PBEsol run on Mg₂Pd₃Sb [P-3m1, #164] (remark: without LO-TO splitting) finished: highest phonon wavenumber at q = 0 (without LO–TO splitting) = 264 cm-1
rVV10 run on SnCl₃ [C2/m, #12] (remark: without LO-TO splitting) finished: highest phonon wavenumber at q = 0 (without LO–TO splitting) = 352 cm-1
r2SCAN run on TaMoN [P4/nmm, #129] (remark: without LO-TO splitting) finished: highest phonon wavenumber at q = 0 (without LO–TO splitting) = 597 cm-1
MACE-MPA-0 (machine-learned potential) run on Pd2Cu [I4/mmm] (remark: without LO-TO splitting) finished: highest phonon wavenumber at q = 0 (without LO–TO splitting) = 201 cm-1